* TiV2NbO8 [C222, No. 21]: DFT-r2SCAN magnetic moment per atom 0.25 Bohr magnetons per atom
* Pd3Co2In2 [C2/m]: PBEsol+SOC magnetic moment per atom 0.45 Bohr magnetons per atom
* Co2P2O7 [P21/c, No. 14]: optB88-vdW magnetic moment per atom 0.55 Bohr magnetons per atom
* TiTaFeCo [F-43m], -1% biaxial strain in the (001) plane: LDA (VWN) magnetic moment per atom 0.27 Bohr magnetons per atom
* UPt4Cd [F-43m, No. 216]: PBEsol+SOC (remark: not the ground state) magnetic moment per atom 0.15 Bohr magnetons per atom
* NiGaF6 [R-3, No. 148], spins ferromagnetic: DFT-HSE06 magnetic moment per atom 0.12 Bohr magnetons per atom
* Mn2NiZnC [P4/mmm], spins up-up-down: AM05 magnetic moment per atom 0.27 Bohr magnetons per atom
* MnFe6 [C2/m]: DFT (LDA) (remark: not the ground state) magnetic moment per atom 0.00 Bohr magnetons per atom
* MgZrIrCo [P4/nmm, No. 129]: optB86b-vdW+SOC magnetic moment per atom 0.10 Bohr magnetons per atom
* Fe4Co6MnPd5 [P-1, No. 2]: DFT-HSE06 magnetic moment per atom 1.86 Bohr magnetons per atom
* Na3Mn2BiO6 [C2, No. 5], +2.25% biaxial strain in the (001) plane: mBJ magnetic moment per atom 0.00 Bohr magnetons per atom
* cubic SrVO3 [Pm-3m], +4.5% shear strain between [110] and [001]: rMS-RPBEl magnetic moment per atom 0.20 Bohr magnetons per atom
* Sr2FeZnO6 [Fm-3m], at 3 GPa: DFT (LDA) magnetic moment per atom 0.40 Bohr magnetons per atom
* TiMnIrRu [F-43m, No. 216]: DFT-HSE06 magnetic moment per atom 1.05 Bohr magnetons per atom
* W2V2STe7 [P3m1, No. 156]: DFT (LDA) magnetic moment per atom 0.13 Bohr magnetons per atom
* rhombohedral LaCrO3: r2SCAN+rVV10 magnetic moment per atom 0.00 Bohr magnetons per atom
* Fe5In [P4/mmm, No. 123]: DFT-PBEsol (remark: doubtful) magnetic moment per atom 1.80 Bohr magnetons per atom
* alpha-NiMoO4, +2.4% biaxial strain in the (001) plane: DFT-HSE06 magnetic moment per atom 0.33 Bohr magnetons per atom
* MnTcF6 [Fm-3m, No. 225], spins ferromagnetic: WC magnetic moment per atom 0.25 Bohr magnetons per atom
* MnCo7 [Fm-3m, No. 225], -1% biaxial strain in the (001) plane: LAK magnetic moment per atom 1.97 Bohr magnetons per atom
* RhNi6Au [P4/mmm]: DFT-r2SCAN magnetic moment per atom 0.69 Bohr magnetons per atom
* CoPt2Pd [P4/mmm, No. 123], on the lattice of CoPt2Ni: WC magnetic moment per atom 0.67 Bohr magnetons per atom
* Mn3Fe3Pt2Ni2 [P4mm, No. 99], at 1.5 GPa: DFT-HSE06 magnetic moment per atom 2.28 Bohr magnetons per atom
* Fe3Ir4Si [I4/mmm]: optB86b-vdW (remark: not the ground state) magnetic moment per atom 0.99 Bohr magnetons per atom